Computed values

- BaIn2SnO6 (R-3): GGA-PBEsol lowest optical phonon frequency at Γ (imaginary shown as negative) 71.13 cm⁻¹, direction-averaged optical dielectric constant 3.681, mean long-wavelength refractive index 1.919, double refraction (n<sub>e</sub> − n<sub>o</sub>) -0.183
- TiRuNi2Ge2 (P4mm): HSE12s lowest optical phonon frequency at Γ (imaginary shown as negative) 24.67 cm⁻¹
- Cu<sub>3</sub>RhSc<sub>4</sub> (P4/mmm, no. 123): MACE-MPA-0 (machine-learned potential) lowest optical phonon frequency at Γ (imaginary shown as negative) 67.53 cm⁻¹
- Sn<sub>4</sub>NiPd (P4/mmm, no. 123): SevenNet-l3i5 (machine-learned potential) lowest optical phonon frequency at Γ (imaginary shown as negative) 44.36 cm⁻¹
- C12H12O4 (C2/m), at 3 GPa: rVV10 lowest optical phonon frequency at Γ (imaginary shown as negative) 33.77 cm⁻¹
- Fe<sub>2</sub>Ni<sub>5</sub>Mn (I4/mmm, no. 139): PET-OMat-S (machine-learned potential) lowest optical phonon frequency at Γ (imaginary shown as negative) 147.6 cm⁻¹
- SnAl<sub>7</sub>Ir<sub>2</sub>Ba<sub>2</sub> (P2/m, no. 10): MACE-MPA-0 (machine-learned potential) lowest optical phonon frequency at Γ (imaginary shown as negative) 42.48 cm⁻¹
- Ga<sub>2</sub>AgAu<sub>2</sub>La (P-3m1, no. 164): PET-OMat-S (machine-learned potential) lowest optical phonon frequency at Γ (imaginary shown as negative) 45.07 cm⁻¹
- RuMn<sub>4</sub>Ge (Cmmm, no. 65): GGA-PBEsol (remark: doubtful) lowest optical phonon frequency at Γ (imaginary shown as negative) 128.0 cm⁻¹
- ZnKSbBr<sub>2</sub>Cl<sub>4</sub> (C2, no. 5): PET-OMat-S (machine-learned potential) lowest optical phonon frequency at Γ (imaginary shown as negative) 24.87 cm⁻¹
- Cd<sub>5</sub>MgSe<sub>2</sub>Te<sub>4</sub> (P3m1, no. 156): GGA-PBEsol lowest optical phonon frequency at Γ (imaginary shown as negative) 18.01 cm⁻¹
- Ga<sub>2</sub>Ti<sub>4</sub>S (C2/m, no. 12): PET-OMat-S (machine-learned potential) lowest optical phonon frequency at Γ (imaginary shown as negative) 106.3 cm⁻¹
- WCo6 (I4/mmm): PET-OMat-S (machine-learned potential) lowest optical phonon frequency at Γ (imaginary shown as negative) 88.51 cm⁻¹
- C<sub>2</sub>H<sub>6</sub>O<sub>6</sub> (P2<sub>1</sub>/c, no. 14): PET-MAD-S 1.6+D3(BJ) (machine-learned potential) lowest optical phonon frequency at Γ (imaginary shown as negative) 64.67 cm⁻¹
- C<sub>8</sub>O<sub>4</sub>Te<sub>2</sub> (Pnnm, no. 58), +3% equibiaxial strain in (001): r2SCAN+D3(BJ) lowest optical phonon frequency at Γ (imaginary shown as negative) 20.21 cm⁻¹
- Al7NP6 (I-4m2): PET-MAD-S 1.6+D3(BJ) (machine-learned potential) lowest optical phonon frequency at Γ (imaginary shown as negative) 86.05 cm⁻¹
- CoW<sub>6</sub>Ta (P4/mmm, no. 123): HSE06 hybrid DFT lowest optical phonon frequency at Γ (imaginary shown as negative) 121.1 cm⁻¹
- Co<sub>5</sub>Mo (Cmmm, no. 65): GGA-PBEsol lowest optical phonon frequency at Γ (imaginary shown as negative) 172.9 cm⁻¹
- C<sub>10</sub>H<sub>6</sub>Tl<sub>2</sub>F<sub>4</sub>N<sub>4</sub> (C2/m, no. 12), external pressure of 4 GPa: PET-OMat-S+D3(BJ) (machine-learned potential) lowest optical phonon frequency at Γ (imaginary shown as negative) 32.04 cm⁻¹
- Pd2Fe3Ni2 (R3m): SevenNet-0 (machine-learned potential) lowest optical phonon frequency at Γ (imaginary shown as negative) 32.36 cm⁻¹
- InB<sub>6</sub>As<sub>7</sub> (R3, no. 146): PET-OMat-S (machine-learned potential) lowest optical phonon frequency at Γ (imaginary shown as negative) 109.1 cm⁻¹
- NbRu2Cu (P4/mmm): PET-OMat-S (machine-learned potential) lowest optical phonon frequency at Γ (imaginary shown as negative) 131.7 cm⁻¹
- Ti4Pt5Al (P4/mmm): PET-OMat-S (machine-learned potential) lowest optical phonon frequency at Γ (imaginary shown as negative) 43.92 cm⁻¹
- AlRhCo (F-43m, no. 216): PET-OMat-S (machine-learned potential) lowest optical phonon frequency at Γ (imaginary shown as negative) 183.2 cm⁻¹